Computed values

When Ga₂Ag₃Ba (Cmcm) is calculated with DFT-r2SCAN, the density of states at the Fermi energy is 0.46 per eV per atom.

When IrNiFe (Imm2) is calculated with DFT-r2SCAN, the density of states at the Fermi energy is 0.93 per eV per atom.

When Au₅CuSi (P4/mmm) is calculated with DFT-r2SCAN, the density of states at the Fermi energy is 0.33 per eV per atom.

We ran DFT-r2SCAN on Zn₈VHf₃ (R3m) and found that its density of states at the Fermi energy is 0.32 per eV per atom.

When Ga₂CuIr₂MnV₂ (P4̄m2) is calculated with DFT-r2SCAN, the density of states at the Fermi energy is 0.36 per eV per atom.

When RhY₂As (Amm2) is calculated with DFT-r2SCAN, the density of states at the Fermi energy is 0.12 per eV per atom.

When La3Pd2Pt2Ge4 (Immm) is calculated with DFT-r2SCAN, the density of states at the Fermi energy is 0.63 per eV per atom.

When PtFeBa₂O₆ (R3̄m) is calculated with r2SCAN+U, the density of states at the Fermi energy is 0.33 per eV per atom.

We ran DFT-r2SCAN on Zr3NiRhCuAl3 (P-6) and found that its density of states at the Fermi energy is 0.31 per eV per atom.

We ran DFT-r2SCAN on CaBe2Ge2-type Pt₂SrAs₂ and found that its density of states at the Fermi energy is 0.61 per eV per atom.

When NiCo₂Ti₂ (Cmcm) is calculated with DFT-r2SCAN, the density of states at the Fermi energy is 0.57 per eV per atom.

We ran DFT-r2SCAN on FeCo4Ga (C2/m) and found that its density of states at the Fermi energy is 0.68 per eV per atom.

When PtTeS (P3m1) is calculated with r2SCAN+rVV10, the density of states at the Fermi energy is 0.22 per eV per atom.

We ran r2SCAN+U on Li2V6O15 (C2/m) and found that its density of states at the Fermi energy is 0.12 per eV per atom.

We ran DFT-r2SCAN on Ga₂FeZr₃Hf₃ (P6̄2m) and found that its density of states at the Fermi energy is 0.93 per eV per atom.

When Mn₂La₄As₅ (P3̄m1) is calculated with r2SCAN+rVV10, the density of states at the Fermi energy is 0.30 per eV per atom.

When Cs2InSbI6 (R-3) is calculated with r2SCAN+rVV10, the density of states at the Fermi energy is 0.004 per eV per atom.

We ran r2SCAN+rVV10 on TaNi2Te2Se (P21/m) and found that its density of states at the Fermi energy is 0.50 per eV per atom.

When InY₂Ge (P2₁/m) is calculated with DFT-r2SCAN, the density of states at the Fermi energy is 0.64 per eV per atom.

We ran r2SCAN+rVV10 on ScCe₂Cs₂S₆ (C2/m) and found that its density of states at the Fermi energy is 0.94 per eV per atom.

We ran DFT-r2SCAN on InRuLa₃ (P6₃/mmc) and found that its density of states at the Fermi energy is 0.49 per eV per atom.

When AgZr₃ (Imm2) is calculated with DFT-r2SCAN, the density of states at the Fermi energy is 1.04 per eV per atom.

We ran DFT-r2SCAN on Ta2MoPd (P4/mmm) and found that its density of states at the Fermi energy is 0.80 per eV per atom.

When Hf₂PN (P6₃/mmc) is calculated with DFT-r2SCAN, the density of states at the Fermi energy is 0.12 per eV per atom.